DFT-PBEsol run on Cu substituting for Ni at the Σ3 (112)[1-10] symmetric tilt grain boundary in CsCl-type NiAl, one solute atom per 0.80 nm² (remark: not checked against measurements) finished: Rice-Wang change in the work of separation per solute atom (negative if embrittling) (solute at its most stable site on either fracture surface) = -0.32 eV
RPBE//rev-vdW-DF2 run on Hf2P in No. 58 (remark: not checked against measurements) finished: harmonic free energy of formation at 200 °C (from solid Hf and black phosphorus) = -0.961 eV/atom, harmonic free energy of formation at 300 °C (from solid Hf and black phosphorus) = -0.956 eV/atom, harmonic free energy of formation at 400 °C (from solid Hf and black phosphorus) = -0.951 eV/atom
DFT-r2SCAN run on B-Ta2O5, Hf incorporated on the Ta sublattice (HfTa) finished: Bader charge of the Hf atom (defect charge +1) = 2.72 e, Bader charge of the Hf atom (defect charge -1) = 2.74 e
RPBE//rev-vdW-DF2 run on Rh(CO)2* dissociation into Rh(CO)* and CO* on Rh(111) finished: activation barrier from the adsorbed reactant = 0.12 eV
HSE06 on r2SCAN geometries run on a-InZnO (In:Zn = 1:3), In atom (bonded to 5 O; to 6 O without the defect; 2.66 Å from the defect) at an O vacancy (charge 0; the missing O was bonded to 3 In and 1 Zn; nearest metals In at 2.0 Å, In at 2.0 Å, In at 2.7 Å, Zn at 2.7 Å and Zn at 2.9 Å) (remark: such values missed their lab check, which had only other elements; a learned potential made the glass; it may ionize in a larger cell) finished: quadrupole coupling C_Q of ¹¹⁵In = 260 MHz
RPBE ΔSCF on r2SCAN+rVV10 geometries run on bare TiN(100), C atom (bonded to 2 F and C, and to Ti of the surface; one of 2 alike) of intact adsorbed hexafluorobutadiene, coverage 0.86 per nm² (remark: not checked against measurements; partly dissociated, with a bond stretched by over 18%; at best metastable, as a reacted form is lower) finished: core-level C 1s binding-energy shift (relative to C bonded to 2 F and C in gaseous C4F6, after adding the adsorbate-free surface's work function) = -5.94 eV
r2SCAN+rVV10//rev-vdW-DF2 run on SiH2F2 adsorbed on Ni-terminated δ-Ni2Si(100) (axes b < a < c) (remark: the same calculation in rev-vdW-DF2 missed its lab check) finished: adsorption energy (negative if bound) = -2.13 eV, formation energy (against HF(g), SiH4(g) and H2(g)) = -4.73 eV
transition-state theory on r2SCAN+rVV10 run on OH-terminated amorphous SiO2 (4.1 OH nm⁻²), MoOCl4 adsorbed on a full inhibitor layer of butylphosphonic acid (bound by BuPO3H2 + OH* → PC4H10O3* + H2O; 3.4 per nm²), less one molecule per cell,, 10 Pa gas pressure, 1.45 nm² cell (remark: not checked against measurements; one patch of a glass that a learned potential made; the slab has a lower form; with estimated vibrations) finished: log10 of the equilibrium fractional coverage by the intact molecule, ignoring reactions (400 °C) = -3.9
r2SCAN with a full core hole run on amorphous In-Ga-Zn-O (In:Ga:Zn = 1:2:1), O atom (neighbours Ga at 1.84 Å (which has 4 O), Ga at 1.85 Å (4 O), Zn at 1.99 Å (4 O)), no defects, quench #1, broadening = 1 eV, energy calibrated to expt. ZnO peak (remark: not checked against measurements; a learned potential made the glass) finished: peak cross-section of the O K-edge absorption (1st of 4 peaks) = 1.25 Mb, peak cross-section of the O K-edge absorption (2nd of 4 peaks) = 1.15 Mb, peak cross-section of the O K-edge absorption (3rd of 4 peaks) = 0.36 Mb, peak cross-section of the O K-edge absorption (4th of 4 peaks) = 0.39 Mb
DFT-r2SCAN run on AlN, pair made of a N vacancy defect and Zn incorporated on the Al sublattice (VN–ZnAl), lowest formation energy configuration for each q (remark: not checked against measurements) finished: lowest principal value of the elastic dipole (positive if it expands the crystal) (charge +1, Fermi level at the valence band top) = 3.0 eV, middle principal value of the elastic dipole (positive if it expands the crystal) (charge +1, Fermi level at the valence band top) = 4.3 eV, highest principal value of the elastic dipole (positive if it expands the crystal) (charge +1, Fermi level at the valence band top) = 13.0 eV
DFT-r2SCAN run on a-InGaO (In:Ga = 1:1), O atom (bonded to 2 In and 2 Ga; 2.58 Å from the defect) at an O vacancy holding one H (charge +1; as H on metal; the missing O was bonded to 1 In and 3 Ga; nearest metals Ga at 1.8 Å, In at 2.0 Å, Ga at 2.5 Å, Ga at 2.7 Å and Ga at 3.0 Å) (remark: such values missed their lab check; a learned potential made the glass) finished: quadrupole coupling C_Q of ¹⁷O = -2.94 MHz, field-gradient asymmetry η = 0.27
LAK + Boltzmann transport with a constant relaxation time run on Heusler InNi2Mg, r2SCAN-relaxed structure (remark: the same calculation in r2SCAN missed its lab check on Hall coefficients for a constant mean free path; the mean Hall coefficient's sign depends on the scattering that is assumed) finished: ordinary weak-field Hall coefficient at 295 K (negative if electron-like) = 0.440 ×10⁻¹⁰ m³/C
r2SCAN+rVV10 run on an antiparallel bilayer of PtSe2 in AbC AcB stacking, under a vertical pressure of 8 GPa, sites lettered from the bottom, anions in capitals (remark: not checked against measurements) finished: interlayer spacing between the facing atomic planes = 2.398 Å, electrostatic potential step (vacuum above minus below) = 155.7 mV, interlayer shear mode of rigid layers = 29.9 cm-1, interlayer breathing mode of rigid layers = 54.2 cm-1, mean electrostatic potential at the upper layer's atoms minus the lower's = 137.1 mV, electron transfer from the lower layer to the upper = -8.12 ×10¹² cm⁻²
rev-vdW-DF2//r2SCAN+rVV10 run on clean Ge(001)-2x1, reaction 2 Bi (top layer) → Bi2(g) + a dimer vacancy (desorption of a group V dimer) at the two atoms of one dimer (bare Bi and bare Bi), slab model with a 2.56 nm² lateral cell (remark: not checked against measurements; its electronic state is in doubt) finished: reaction energy (to the separated products) = 4.26 eV
ωB97M-V//PBE0-D3(BJ) in PySCF run on gas-phase reaction SiBr3N(CH3)2 → CH3NCH2 + SiHBr3 (remark: not checked against measurements) finished: reaction enthalpy at 298 K = 169.6 kJ/mol
r2SCAN-D4//ωB97X-D3(BJ) run on gas-phase Zn(CF3)⁺ production via e⁻ + Zn(CF3)2 → Zn(CF3)⁺ + CF3 + 2e⁻ (remark: not checked against measurements) finished: thermochemical threshold energy at 0 K = 11.06 eV
r2SCAN on r2SCAN+rVV10 geometries run on 2H-WS2 (P63/mmc) with Nb on 12.5% of the W sites (2.3×10²¹ cm⁻³), bulk layered crystal, periodic array of neutral dopants, at the undoped r2SCAN+rVV10 lattice, no spin-orbit coupling (remark: not checked against measurements) finished: energy of the conduction valley at 0.25 of the way from K to H relative to the band edge (undoped host) = 0.168 eV
r2SCAN-D4//ωB97X-D3(BJ) run on the gas-phase dissociative electron attachment e⁻ + WI6 → WI5⁻ + I (remark: not checked against measurements; the neutral has a lower form) finished: thermochemical threshold energy at 0 K = -2.56 eV
DFT-HSE06 run on oxygen-vacancy–fluorine complex near the interface of an amorphous Al2O3 film on amorphous InGaZn4O7, 1.0 Å deep in a-InGaZn4O7, measured from interface 1 (remark: one site in one model; a lower structure may be missing; not checked against measurements) finished: passivation reaction energy (negative if exothermic) exchanging atoms with F2 molecules (Fermi level at mid-gap of amorphous InGaZn4O7) = -3.52 eV, passivation reaction energy (negative if exothermic) from HF, releasing 1/2 H2 (Fermi level at mid-gap of amorphous InGaZn4O7) = -0.61 eV
transition-state theory on rev-vdW-DF2//r2SCAN+rVV10 run on clean Mo(110), reaction Mo(NMe2)4 → C8H23MoN4* + H* (by C-H scission; Mo(NMe2)4 = tetrakis(dimethylamido)molybdenum) at a full inhibitor layer of butanethiol (bound by BuSH → C4H9S* + ½ H2; 5.9 per nm²), 10 Pa gas pressure, 1.54 nm² cell (remark: not checked against measurements; a structure isn't fully relaxed; from a constrained structure, not a true saddle; its electronic state is in doubt; the inhibitors move aside, over an unknown barrier; with estimated vibrations) finished: Arrhenius activation energy of the reaction from the adsorbed state (250 °C) = 7.00 eV, log10 of the rate constant of the reaction from the adsorbed state in s⁻¹ (250 °C) = -58.1, log10 of the reaction probability per collision (250 °C) = -73.8
rev-vdW-DF2 run on the reaction Ni(CH2CHCH2)* → Ni(CH2CCH2)* + H* on Si-terminated NiSi2(111) (remark: this method puts whole depositions too far uphill) finished: reaction energy (each species adsorbed separately) = 0.79 eV
RPBE on rescaled r2SCAN geometries run on NbSi2 in No. 180, free-standing (0001) slab, 0.22 nm thick,, 1 monolayer (remark: this method missed its lab check on elements' work functions) finished: work function = 4.72 eV
DFT-PBEsol run on adsorbed Bi cluster of size n = 2 on Ta(110), most stable configuration found, no reaction with the surface (remark: the same calculation in r2SCAN+rVV10 missed its lab check) finished: binding energy per atom against isolated adatoms (positive if bound) = 0.06 eV, energy to detach one atom as an isolated adatom = 0.11 eV, binding energy per atom against free atoms (positive if bound) = 4.47 eV
DFT (LDA) run on Lu/Nb co-substituted Pca2₁ HfO2 (Lu on 3.12% of cation sites, Nb on 3.12% of cation sites), zero pressure, single Hf30LuNbO64 SQS realization, lowest switching path found with all atoms free to move independently, 32 f.u. (remark: not checked against measurements) finished: switching barrier = 58.0 meV per formula unit
r2SCAN+SOC + Boltzmann transport with a constant relaxation time run on MgZn2-type Ag2K, r2SCAN-relaxed structure (remark: the same calculation in r2SCAN missed its lab check on Hall coefficients for a constant mean free path) finished: ordinary weak-field Hall coefficient at 295 K (negative if electron-like) (field along a) = -1.31 ×10⁻¹⁰ m³/C, ordinary weak-field Hall coefficient at 295 K (negative if electron-like) (field along c) = -2.70 ×10⁻¹⁰ m³/C, ordinary weak-field Hall coefficient at 295 K (negative if electron-like) (averaged over directions) = -1.77 ×10⁻¹⁰ m³/C
CCSD(T)//ωB97X-D3(BJ) run on the gas-phase dissociative ionization e⁻ + HfCl(OMe) → HfCl + OCH3⁺ (rearranged) + 2 e⁻ (remark: not checked against measurements; the spin-orbit correction may lower a closed shell slightly too much) finished: thermochemical threshold energy at 0 K = 12.59 eV
HSE06-D3(BJ)//r2SCAN+rVV10 run on OH-terminated amorphous TiO2 (4.1 OH nm⁻²), reaction Mo(PhEt)2 → Mo(PhEt)* + PhEt (Mo(PhEt)2 = bis(ethylbenzene)molybdenum), 1.46 nm² of surface per supercell (remark: not checked against measurements; one patch of a glass that a learned potential made) finished: reaction energy (from the separated reactants to the separated products) = -0.15 eV
PBEsol + Boltzmann transport with a constant relaxation time run on L12 InPt3, r2SCAN-relaxed structure (remark: the same calculation in r2SCAN missed its lab check on Hall coefficients for a constant mean free path) finished: ordinary weak-field Hall coefficient at 295 K (negative if electron-like) = 2.56 ×10⁻¹⁰ m³/C
transition-state theory on r2SCAN+rVV10 run on a-Si3N4 surface bearing 4.3 NH2 groups and 4.3 NH groups per nm², reaction [C4H7O2]* + Ru(tmm)(CO)3 → [C4H7O2]Ru(tmm)(CO)2* + CO (Ru(tmm)(CO)3 = tricarbonyl(trimethylenemethane)ruthenium) at a full inhibitor layer of butanoic acid (bound by nPrCOOH + NH2* → C4H7O2* + NH3; 4.3 per nm²), less one molecule per cell,, 10 Pa gas pressure, 1.16 nm² cell (remark: not checked against measurements; an unconfirmed saddle; its edge-sharing tetrahedra may be unusually reactive; one patch of a glass that a learned potential made; the slab has a lower form; with estimated vibrations) finished: log10 of the net rate per site in s⁻¹, ignoring competing reactions (150 °C) = -19.7, log10 of the net rate per site in s⁻¹, ignoring competing reactions (250 °C) = -16.0, log10 of the net rate per site in s⁻¹, ignoring competing reactions (350 °C) = -13.4
r2SCAN ΔSCF on r2SCAN+rVV10 geometries run on amorphous InGaZnO4 with a surface OH density of 6.9 nm⁻², surface Ga atom (bonded to 4 O, and to O of the adsorbate; 2.6 Å below the adsorbate-free surface's top heavy atom) beside intact adsorbed EtOH, adsorbate coverage of 0.86 per nm² (remark: its lab check passed, but had no case like this; one small patch, and a learned potential made the glass; the surface is metastable, as it has a lower form) finished: core-level Ga 2p3/2 binding-energy shift (relative to the substrate's own line) = 0.49 eV, initial-state part of the Ga 2p3/2 shift (relative to the substrate's own line) = 0.15 eV, final-state (screening) part of the Ga 2p3/2 shift (relative to the substrate's own line) = 0.34 eV
rev-vdW-DF2 run on BBr adsorbed on the W(110) surface finished: net Bader charge on the adsorbate = -0.67 e, work function change on adsorption (one adsorbate per 1.14 nm²) = 0.23 eV, highest harmonic wavenumber of the adsorbate = 737 cm-1
DFT (LDA) run on wurtzite-type Al0.75Sc0.25N doped with hafnium on 8.33% of the cation sites and carbon on 8.33% of the anion sites, zero stress, one Al32Sc12Hf4C4N44 special quasirandom structure (SQS) (remark: not checked against measurements) finished: lattice constant a = 3.275 Å, lattice constant c = 4.880 Å